First-principles data

| compound | symmetry | case | functional | remark | result |
|---|---|---|---|---|---|
| baddeleyite-type hafnium dioxide | - | Ag-for-Hf substitution, M_tot = 0 μ_B at q = -1, M_tot = 1 μ_B at q = -2 | HISS | the host also self-traps holes; such barriers missed their lab check, and real ones can be far lower | height of the crossing point above the initial-state minimum in the configuration coordinate diagram, hole capture at q = -2 0.32 eV; Marcus barrier for valence-band hole capture by the -2 charge state 0.21 eV |
| c-elemental silicon | - | W interstitial, M_tot = 1 μ_B at q = +1, M_tot = 0 μ_B at q = 0 | HSE06 | from an extrapolated curve; such barriers missed their lab check, and real ones can be far lower | height of the crossing point above the initial-state minimum in the configuration coordinate diagram, hole capture at q = 0 0.24 eV |
| β-trisilicon tetranitride | - | As-for-N substitution, N site, CN = 3 (Si), d_avg = 1.73 Å, M = 1 μB (q = +1), 0 μB (q = 0), metastable at q = 0 | DD-r2SCAN | one charge is never the lowest (negative U); such barriers missed their lab check, and real ones can be far lower | height of the crossing point above the initial-state minimum in the configuration coordinate diagram, hole capture at q = 0 1.80 eV; Marcus barrier for valence-band hole capture by the 0 charge state 1.39 eV |
| α-Al2O3 | R-3c | vacancy of Al, net spin 2 μB at charge +1 and 3 μB at charge 0, in a metastable form at charge 0 | HSE06 | a lower electronic state was found; one vibration describes it poorly; such barriers missed their lab check, and real ones can be far lower | height of the crossing point above the initial-state minimum in the configuration coordinate diagram, hole capture at q = 0 0.00 eV |
| hexagonal gallium(III) nitride | - | B-for-Ga substitution next to a missing Ga atom, M_tot = 1 μ_B at q = -2, M_tot = 0 μ_B at q = -3 | HSE06 | the carrier changes its orbital on the way; such barriers missed their lab check, and real ones can be far lower | classical activation energy for electron capture at charge -2, from the CC diagram 0.01 eV; Marcus electron-capture barrier, q = -2 0.02 eV; Marcus barrier for valence-band hole capture by the -3 charge state 0.96 eV |